rev-vdW-DF2//r2SCAN+rVV10 gives the reaction O-H* + BCl3 → O-BCl2* + HCl (first ligand exchange) on chlorinated α-Al2O3(0001), with 5.1 terminal Cl and 5.1 bridging OH per nm² (1.37 nm² cell) (remark: r2SCAN+rVV10 missed its lab check on barriers; other bonds change too) a ΔE‡_rev (adsorbed products → TS) of 0.82 eV.
r2SCAN gives niobium trialuminide (I4/mmm) (D022 structure, in shear on (010) along [100], other stresses relaxed) (remark: not checked against measurements) an engineering shear strain γ at the ideal shear strength of 26.3 %.
r2SCAN-D4/SMD//B3LYP-D4 gives the aqueous cleavage of the Ti-O bond of TiF3-OTi(OH)3 (a cluster model of TiO2) by H3PO4 (3 further explicit waters, etchant at 1 mol/L, a path on which the metal first binds the new group) (remark: this method missed its lab check; the metal has fewer neighbors than in many solids, so may react far more easily than its film; the metal may hold too few waters; ωB97M-V's barriers on metals are below measured ones; forms with a further bridge, which can be much lower, were left out) a log10 of the Eyring rate constant per bond (s⁻¹) at 25 °C and 1 M etchant of 4.8.
DD-PBE0 on HSE06 geometries predicts that the (Mn$_{\mathrm{Ga}}$–Ca$_{\mathrm{Ga}}$) defect complex in hexagonal gallium nitride (charge +1, spin 1, about Cs symmetry, nucleus: Ga with 4 N at 1.88 to 2.08 Å, 3.31 Å from the atom with the most spin, mean of 2 alike) (remark: the isotropic part lacks core polarization) has an isotropic hyperfine parameter a(⁶⁹Ga) of 22.1 MHz and an anisotropic part (A∥ − a$_{iso}$)/2 of the ⁶⁹Ga hyperfine interaction of 1.45 MHz.
one-shot HSE06 on r2SCAN+rVV10 orbitals and geometries gives a polar o-phase (Pca21) Hf$_{0.5}$Zr$_{0.5}$O$_{2}$ (001) film with 6 layers of metal ions and vacuum on both sides (polar axis c, Hf and Zr in alternate planes, 1×2 cell, with 2 × (OH⁻ added on the positive face and H⁺ added on the negative face), doped with 2 Sm for Hf and 1 O vacancy per 53 Å² cell, dopants in the outermost cation layer at the polarization's positive face) (remark: not checked against measurements; includes a lasting rearrangement of the host) a ΔE$_{sol}$ for host + bixbyite Sm$_{2}$O$_{3}$ → Sm-doped host + monoclinic HfO$_{2}$ of -0.440 eV per Sm.
DD-PBE0 on HSE06 geometries gives W$_{\mathrm{Hf}}$ in ordered Hf$_{0.5}$Zr$_{0.5}$O$_{2}$ (Pc) (polar orthorhombic phase, Hf and Zr in alternate (001) planes, charge +1, spin 1/2, about C1 symmetry, nucleus: Zr with 7 O at 2.02 to 2.27 Å, 3.42 Å from the atom with the most spin) (remark: not checked against measurements; the sign means little, as η is near 1) an e²qQ/h (⁹¹Zr) of 24.8 MHz.
HSE06 + transition-state theory with a kT/h prefactor predicts that a near-interface Ga dangling bond backed by three N, SiO$_{2}$ on the polar faces of GaN (0.7 Å into the GaN from interface 1, the Ga face, (0001), of GaN against SiO2, total charge 0, reaction: among the atoms of Ga-H + H2O, a step that breaks Ga-H and O-H and forms Ga-O, Ga-H and H-H) (remark: one path at one site in one model; a more direct path may be much lower; not checked against measurements) has a log10 of the ZPE-corrected forward rate constant in s⁻¹ at 125 °C of 0.7 and a log10 of the ZPE-corrected forward rate constant in s⁻¹ at 400 °C of 5.9.
CCSD(T)//ωB97X-D3(BJ) gives the gas-phase ion-pair formation e⁻ + RhH(chd) → Rh(chd)⁺ + H⁻ + e⁻ (chd: 1,3-cyclohexadiene) (remark: not checked against measurements; some of this molecule's thresholds have a large triples correction) a 0 K thermochemical limit for the reaction of 8.10 eV.
r2SCAN gives C trapped at a vacancy in Os (P63/mmc) (C next to 5 Os) (remark: rough, from a coarse k-mesh) a relaxation volume ΔV$_{rel}$ of 1.4 Å^3.
LAK on r2SCAN geometries gives a Zn atom (bonded to 5 O; 3.04 Å from the defect) at interstitial H (charge -1; as H on metal; nearest metals Ga at 1.7 Å, Ga at 1.8 Å, Zn at 2.7 Å, Zn at 3.0 Å and Ga at 3.1 Å) in amorphous Ga-Zn-O with Ga:Zn = 2:1 (remark: such values missed their lab check; a learned potential made the glass; usually not the lowest form at this charge) a ⁶⁷Zn quadrupolar coupling constant C_Q of 40.3 MHz.
r2SCAN with a full core hole predicts that an O atom (neighbours In at 2.11 Å (which has 5 O), In at 2.16 Å (6 O), In at 2.31 Å (6 O), In at 2.36 Å (6 O)) in amorphous In-Zn-O with In:Zn = 5:1 (defect-free, quenched sample 3, 1 eV broadening, energy scale calibrated to ZnO's measured peak) (remark: such values missed their lab check; a learned potential made the glass) has an oxygen K-edge photoabsorption onset (defined by σ reaching 0.25 Mb) of 531.43 eV, a centroid energy of the O K-edge absorption spectrum between 528 and 548 eV of 538.06 eV, a position of the 1st of 3 absorption peaks at the O K edge of 533.8 eV, an energy position of oxygen K-edge XANES peak 2 of 3 of 538.4 eV and a photon energy at the 3rd of 3 O K-edge absorption maxima of 543.9 eV.
r2SCAN+rVV10 gives a (001) superlattice of anatase TiO2 and GeO2 (5 and 1 cation planes in turn, stress-free, space group I-4m2, the ideal anatase cell's axes a ≤ b) (remark: this method missed its lab check) a soft-mode frequency along the a axis of 261 cm⁻¹, a frequency of the soft mode polarized along b of 261 cm⁻¹, a c-axis soft-mode frequency of 389 cm⁻¹, a soft-mode share of the a-axis lattice permittivity of 0.54, a fractional soft-mode contribution to ε$_{ion}$ along b of 0.54 and a relative weight of the soft mode in the phonon part of the permittivity (E ∥ c) of 0.84.
r2SCAN+rVV10 gives monolayer CuScP$_{2}$Se$_{6}$ in the CuInP$_{2}$S$_{6}$ structure (in a form with the mobile ion in the middle plane, moved towards the other metal, on the polar form's lattice) (remark: not checked against measurements) a ΔE relative to the polar state of -36.34 meV per 10-atom cell.
r2SCAN on HSE06 geometries gives the (O$_{\mathrm{As}}$–B$_{\mathrm{Ga}}$) defect complex in zinc-blende gallium arsenide (charge 0, spin 1/2, about C3v symmetry, nucleus: Ga with 4 As at 2.45 to 2.46 Å, 6.51 Å from the atom with the most spin, mean of 3 alike) (remark: this charge is never the stable one) a ∫(ρ↑ − ρ↓) dV over the atom's Voronoi cell of 0.002 electrons.
ωB97M-V on a saddle from the learned potential OrbMol-v2 predicts that the gas-phase protolysis Pt(CH3)F(CO)2 + HF → PtF2(CO)2 + CH4 (remark: not checked against measurements; DFT didn't confirm this saddle) has an electronic energy of the singlet transition state relative to the separated reactants of 180.1 kJ/mol.
harmonic transition-state theory on RPBE//rev-vdW-DF2 gives the reaction of adsorbed Al(CH$_{3}$)$_{2}$ with adsorbed NiCl$_{2}$ to form adsorbed Al(CH$_{3}$)$_{2}$Cl and NiCl on Ni(111) (remark: only an estimate, as no saddle converged) a 200 °C forward rate constant per site at unit coverages, log10(k/s⁻¹) of 6.9, a 300 °C forward rate constant per site at unit coverages, log10(k/s⁻¹) of 7.8 and a 400 °C forward rate constant per site at unit coverages, log10(k/s⁻¹) of 8.5.
HSE06 ΔSCF on r2SCAN geometries gives an In atom (neighbours O at 2.04, 2.11, 2.16, 2.16, 2.25 and 2.36 Å; nearest metal In at 3.29 Å; 2.29 Å from the defect) at interstitial H (charge +1; as a hydroxyl; nearest metals In at 2.3 Å, In at 2.5 Å, In at 2.8 Å, In at 2.8 Å and In at 2.8 Å) in amorphous In-Ga-O with In:Ga = 2:1 (remark: not checked against measurements; a learned potential made the glass; without the cell's charged background, about 0.2 eV higher per unit of positive charge) an In 3d binding energy relative to the average for indium in the defect-free film of -0.19 eV.
HSE06 on r2SCAN geometries gives an In atom (bonded to 6 O; 3.20 Å from the defect) at an O vacancy with one H 2.7 Å away (charge -1; as H on metal; the missing O was bonded to 1 In and 3 Zn; the metals nearest to the vacant site are In at 1.4 Å, Zn at 2.2 Å, Zn at 2.4 Å, Zn at 3.0 Å and In at 3.2 Å) in amorphous InGaZnO4 (remark: such values missed their lab check, which had only other elements; a learned potential made the glass; metals trap two of the electrons, and in HSE06 such forms are almost never as stable as charge +1; includes a lasting rearrangement of the glass) a C_Q(¹¹⁵In) of -123 MHz.
r2SCAN gives Re$_{\mathrm{Ga}}$ in 3C-gallium phosphide (net spin 0 μB at charge 0 and 1 μB at charge -1) (remark: such values missed their lab check) a structural relaxation energy of the q = 0 state from the atomic positions of the q = -1 state of 0.16 eV, a Huang–Rhys factor S for relaxation in charge state 0 from the geometry of charge state -1 of 8.3, an energy of the effective phonon mode at charge 0, 1D configuration coordinate for the 0/-1 transition of 17 meV, a structural relaxation energy of the q = -1 state from the atomic positions of the q = 0 state of 0.14 eV, a Huang–Rhys factor S for relaxation in charge state -1 from the geometry of charge state 0 of 7.9 and an energy of the effective phonon mode at charge -1, 1D configuration coordinate for the 0/-1 transition of 16 meV.
PBEsol gives Ta substitution for Al at the (112)[1$\bar{1}$0] symmetric tilt GB in CuAl$_{2}$ (θ phase) (one solute atom per 0.83 nm²) (remark: not checked against measurements; the fracture surfaces are metastable) a Rice-Wang change in cleavage work per impurity atom (negative when embrittling), impurity left in place on cleavage of 2.01 eV.
transition-state theory on RPBE//r2SCAN+rVV10 predicts that the ligand transfer F* + HI → I* + HF, which hands I to the added Zr atom (originally bonded to 6 F) on β-ZrF$_{4}$(100) with one added ZrF$_{4}$ unit (1.54 nm² cell) (remark: r2SCAN+rVV10 missed its lab check on barriers; the products lie above the transition state) has a log10 r (r in s⁻¹ per free site) from the gas phase at 1 Torr, 150 °C of -4.6, a log10 r (r in s⁻¹ per free site) from the gas phase at 1 Torr, 250 °C of -3.3 and a log10 r (r in s⁻¹ per free site) from the gas phase at 1 Torr, 350 °C of -2.4.
r2SCAN with semicore states gives an O atom (bonded to 1 In and 2 Ga at 1.86 to 2.18 Å) in amorphous In-Ga-Zn oxide (In:Ga:Zn = 1:2:1) (defect-free, quenched sample 5) (remark: such values missed their lab check; a learned potential made the glass) a ¹⁷O quadrupolar coupling constant C_Q of 5.57 MHz.
transition-state theory on ωB97M-V//r2SCAN+rVV10 predicts that the etch step (*O)2Si(OH)2 + HF(g) + NH3(g) → (*O)SiF(OH)2 + *OH + NH3(g) (HF breaking the Si-O back bond, with NH3 as the proton's relay) on hydroxylated (0001) surface of α-quartz SiO$_{2}$ with 9.7 geminal silanol groups nm⁻² (1.44 nm² cell) (remark: r2SCAN+rVV10 missed its lab check on barriers; a lower path may exist; the products lie above the transition state) has a base-10 logarithm of the forward rate constant in s⁻¹ at 25 °C, with the adsorbed state as the initial state of -12.7, a base-10 logarithm of the forward rate constant in s⁻¹ at 250 °C, with the adsorbed state as the initial state of -1.8 and a base-10 logarithm of the forward rate constant in s⁻¹ at 600 °C, with the adsorbed state as the initial state of 4.0.
r2SCAN-D4/SMD//B3LYP-D4 gives acid hydrolysis of the Ge–O bond in the SiGe cluster model GeH(SiH$_{3}$)$_{2}$-OH by aqueous H$_{3}$O⁺ (3 further explicit waters, etchant at 1 mol/L, associative path) (remark: this method missed its lab check; the change with temperature is unreliable) a log10 of the Eyring rate constant per bond (s⁻¹) at 80 °C and 1 M etchant of 7.3 and a log10 of the Eyring rate constant per bond (s⁻¹) at 160 °C and 1 M etchant of 6.8.
r2SCAN+rVV10 predicts that the Pt(111)/w-Al$_{0.67}$Sc$_{0.33}$N(0001)/Pt(111) capacitor in short circuit (8 cation planes thick, ordered alloy with zigzag chains of the rarer cation, fcc Pt strained to fit the film, abrupt single-domain model, with Al in place of the metal of the electrode's first plane at its top interface, polarized away from the top interface) (remark: not checked against measurements) has a mean bulk cation–anion polar displacement along the out-of-plane direction of 0.50 Å.
rev-vdW-DF2 with HSE06 band edges gives interstitial Al in Dy2O3 (Ia-3) (with the pure elements as reservoirs) (remark: a lower state may be missing; an unsure finite-size correction; the guest's 4f shell is frozen; not checked against measurements) an energy of defect formation with the Fermi level at the gap centre of -0.53 eV.
HSE06 ΔSCF on r2SCAN+rVV10 geometries gives a surface Si atom (bonded to 3 Si, and to Sb of the adsorbate; level with the adsorbate-free surface's top heavy atom) beside the adsorbed product of the step Si-H* + Sb(NMe2)3 → Si-Sb(NMe2)2* + HNMe2 on Si(100)-(2×1), with one H on each dimer atom (coverage 0.85 per nm²) (remark: its lab check passed, but had no case like this; the product may have lower forms; less sure, as electrons probably drifted into a level that the hole pulls down) a Si 2p3/2 binding energy (referenced to the vacuum level of the adsorbate-free surface, calibrated to one measured line) of 103.99 eV and a Si 2p3/2 core-level shift with respect to the substrate line of 0.08 eV.
LC-ωPBE-D3(BJ)/SMD//B3LYP-D4 predicts that oxidation of Si(SiH$_{3}$)$_{2}$(OH)-H at its Si-H bond by H$_{2}$O$_{2}$ with added NH$_{3}$ in aqueous solution (cluster model of Si) (3 further explicit waters, etchant at 1 mol/L, its parts already together, multistep oxidation) (remark: this method missed its lab check; the change with temperature is unreliable) has a log₁₀(k$_{TST}$/s⁻¹) per bond (80 °C, [preassociated etchant] = 1 M) of -6.6.
r2SCAN with semicore states predicts that an O atom (bonded to 1 In and 2 Ga at 1.82 to 2.14 Å) in amorphous mixed oxide of indium, gallium and zinc in the atomic proportions 1:4:1 (defect-free, quenched sample 6) (remark: such values missed their lab check; a learned potential made the glass) has a ¹⁷O quadrupolar coupling constant C_Q of 6.12 MHz.
r2SCAN+rVV10 predicts that SiMe3(NHSiMe3) adsorbed on Si0.5Ge0.5(100)-(2×1), with one Cl on each dimer atom (coverage 0.82 per nm², intact) (remark: one random arrangement of the alloy) has a closest nonbonded contact between adsorbate H and surface Cl of 2.96 Å.
PBEsol on HSE06 geometries gives Ru$_{\mathrm{Ti}}$ in rutile titanium dioxide (charge +2, spin 1, about C2 symmetry, nucleus: Ru with 6 O at 1.80 to 2.07 Å, part of the defect and with the most spin) (remark: not checked against measurements) a ¹⁰¹Ru nuclear quadrupole coupling constant e²qQ/h of 131 MHz.
RPBE//rev-vdW-DF2 predicts that SiHCl2 adsorbed on Si-terminated tetragonal MoSi2(112) precovered with 2.4 (CH3)3CN per nm² (1.65 nm² cell) (remark: the same calculation in rev-vdW-DF2 missed its lab check on clean surfaces; the layer rearranges into a higher form than its reference, and a lower one may exist; an adsorbed state may be short-lived; the clean surface's cell may differ in width) has an adsorption energy difference from the bare surface (positive if weaker) of 1.02 eV.